Simulation summary

Crystal  Symmetry  Case  Method  Remark  Result
polar orthorhombic (Pca21) ZrO2 with In on 6.25% of the cation sites and Nb on 6.25% of the cation sites  -  stress-free, one quasi-random Zr28In2Nb2O64 cell, uniform polarization reversal with the polar and spacer layers swapping roles  r2SCAN+rVV10  another path to the same state is lower  volume per cation site (at the transition state) 36.24 Å³; calculated band gap (at the transition state) 4.0 eV
interstitial C near SiO$_{2}$ on the (0001) and (000-1) faces of 4H-SiC  -  3.3 Å into the amorphous SiO2 from interface 1, the Si face, (0001), of 4H-SiC against SiO2, bonded to 1 O + 1 Si at charge +2, bonded to 1 O + 2 Si at charge -2  HISS  one site in one model; includes a wider rearrangement of the stack; the same calculation in HSE06 missed its lab check  effective correlation energy U (charge +1) 0.49 eV; effective correlation energy U (charge 0) 2.11 eV; effective correlation energy U (charge -1) 1.42 eV
ZnO (space group P63mc) doped with 2.6×10²¹ cm⁻³ F (6.25% of the O sublattice)  -  without spin-orbit coupling, periodic arrangement of neutral dopant atoms, undoped bulk r2SCAN cell dimensions  TASK on r2SCAN geometries  the same calculation in HSE06 missed its lab check  calculated change in the band gap on doping (between the host-like band edges) -0.259 eV
MoN  Pnma  titanium interstitial migration, a > c > b  PBEsol on r2SCAN geometries  not checked against measurements; the perfect host can distort, which makes this less sure  migration barrier (along [100]) 1.45 eV; migration barrier (in all three dimensions) 2.36 eV; solution energy at the highest saddle (against bulk Ti) 7.03 eV
clean Co(0001)  -  bis(cyclopentadienyl)cobalt adsorbed on a full inhibitor layer of bis(dimethylamino)dimethylsilane (bound by SiMe2(NMe2)2 → SiC6H17N2* + ½ H2; 0.7 per nm²), supercell area of 1.47 nm²  transition-state theory on rev-vdW-DF2//r2SCAN+rVV10  not checked against measurements; with estimated vibrations  Arrhenius activation energy of molecular desorption (250 °C) 0.93 eV; log10 of the rate constant of molecular desorption in s⁻¹ (150 °C) 5.4; log10 of the rate constant of molecular desorption in s⁻¹ (250 °C) 7.5; log10 of the rate constant of molecular desorption in s⁻¹ (350 °C) 8.9
amorphous Al$_{2}$O$_{3}$ surface with an OH density of 7.2 nm⁻²  -  reaction Mo(CO)6 → Mo(CO)5* + CO at a full inhibitor layer of (dimethylamino)dimethyl(octyl)silane (bound by SiMe2(nOct)(NMe2) + H* → SiC10H23* + C2H7N; 2.7 per nm²), less one molecule per cell,, 10 Pa gas pressure, 1.11 nm² cell  transition-state theory on rev-vdW-DF2//r2SCAN+rVV10  not checked against measurements; an unconfirmed saddle; one patch of a glass that a learned potential made; the separated products may be too high; the slab has a lower form; with estimated vibrations  log10 of the net rate per site in s⁻¹, ignoring competing reactions (150 °C) -17.8; log10 of the net rate per site in s⁻¹, ignoring competing reactions (250 °C) -14.5; log10 of the net rate per site in s⁻¹, ignoring competing reactions (350 °C) -12.2
NiSi$_{2}$/Al$_{0.67}$Sc$_{0.33}$N/NiSi$_{2}$ stack in short circuit ((0001)-oriented wurtzite film, Si-terminated (111) electrodes)  -  8 cation planes thick, ordered alloy with zigzag chains of the rarer cation, fluorite-type NiSi2 strained to fit the film, abrupt single-domain model, planes counted from the interface that the polarization points away from  r2SCAN+rVV10  not checked against measurements  density of states at the Fermi level in cation plane 7 0.0030 per eV per cation; density of states at the Fermi level in cation plane 8 0.021 per eV per cation
AlN  P6$_{3}$mc  ordered alloy formed by replacing 1 out of every 8 Al atoms with Cd, WZ structure, P3m1 Al$_{7}$CdN$_{8}$ cell, charge state q = 0, (10$\bar{1}$0)[$\bar{1}$2$\bar{1}$0] shear loading, other σ$_{ij}$ = 0  DFT (PBEsol)  the magnetic moment jumps along the path  true shear stress (at 21% shear strain) 13.3 GPa; true shear stress (at 22.3% shear strain) 13.4 GPa; true shear stress (at 24.5% shear strain) 13.2 GPa; true shear stress (at 28% shear strain) 10.3 GPa
non-crystalline In–Ga–Zn oxide with [In]:[Ga]:[Zn] = 1:1:2  -  Zn atom (bonded to 5 O; to 4 O without the defect; 2.92 Å from the defect) at interstitial H (charge +1; as a hydroxyl; nearest metals Zn at 2.5 Å, Zn at 2.6 Å, Zn at 2.6 Å, Zn at 2.9 Å and Zn at 3.0 Å)  DFT (r2SCAN)  such values missed their lab check; a learned potential made the glass; includes a lasting rearrangement of the glass  quadrupole coupling C_Q of ⁶⁷Zn -19.1 MHz; field-gradient asymmetry η 0.67
perovskite-phase SrTiO$_{3}$ with Ba occupying 3 of the Sr sites in 8 formula units  -  one quasi-random cell, stress-free, space group Cm, pseudocubic axes a ≤ b ≤ c, single domain at 0 K and fixed strain  DFT (PBEsol)  the same calculation in r2SCAN+rVV10 missed its lab check; seems to include a switch that may be irreversible; the cell is polar, so this may be a frozen ferroelectric's response; omits the quantum motion that keeps real SrTiO3 non-polar  permittivity between fields of ±1 MV/cm (along a) 266; polarization induced by 1 MV/cm (along a, in the stiffer sense) 8.22 μC/cm²; energy density stored at 1 MV/cm (along a, in the stiffer sense) 3.53 J/cm³; polarization induced by 1 MV/cm (along a, in the softer sense) 38.67 μC/cm²; energy density stored at 1 MV/cm (along a, in the softer sense) 3.81 J/cm³
freestanding Hf$_{0.5}$Zr$_{0.5}$O$_{2}$ membrane with (101) faces and 5 cation layers, derived from the tetragonal P42/nmc polymorph  -  indexed using lattice parameters 3.6, 3.6 and 5.2 Å, alternating planes of hafnium and zirconium, uptake of 4 HF per 45 Å² cell on each face  r2SCAN+rVV10  not checked against measurements; it may have no barrier to the lower form; sensitive to the arrangement of H; only metastable  magnitude of the difference between its faces' vacuum levels 0.03 eV; change in ionisation energy from the bare film (from the bulk band edge, mean of both faces) -0.34 eV
aqueous conversion of [Sc(H2PO4)(H2O)5]²⁺ (octahedral, singlet, ligand bound by 1 phosphoryl O, protonated at phosphoryl O ×2) to [Sc(H2PO4)(H2O)7]²⁺ (dodecahedral, singlet, ligand bound by 1 phosphoryl O, protonated at phosphoryl O ×2)  -  balanced by liquid water; ligand, in any protonation state: phosphate  r2SCAN-D4/SMD//B3LYP-D4 with no outer waters  not checked against measurements  standard Gibbs energy change at 25 °C 15.4 kJ/mol